| Compound | Space group | System | Functional | Result |
|---|---|---|---|---|
| Zr6OsSb2 | P-62m | - | r2SCAN meta-GGA | magnetic moment 0.0 μB/atom |
| TiVN2 | R-3m | - | GGA-PBEsol | magnetic moment 0.0 μB/atom |
| ordered ZnTe₀.₂₅S₀.₇₅ | #215 | - | a calculation of effective masses (r²SCAN on HSE06's structure, without spin-orbit coupling) | holes' distance to the next band at their edge 0.00 eV |
| Ni3WO6 | R-3 | - | r²SCAN+U | largest atomic moment 1.68 μB; magnetisation 0.00 T; lead of parallel spins over the best other order -4 meV per magnetic atom |
| Mn₂Fe₃ (010) surface | #15 | - | r2SCAN meta-GGA | work function 4.0 eV |
| NiMnIn₂O₆ (10-1) surface | #14 | - | r²SCAN+U | surface energy 1.6 J/m2 |
| Cs3IO5 | P4/nmm | (112) surface | r2SCAN meta-GGA | surface energy 0.3 J/m2 |
| Cd₃(TeO₃)₂Cl₂ | #12 | - | r2SCAN meta-GGA | electronic permittivity 3.75 |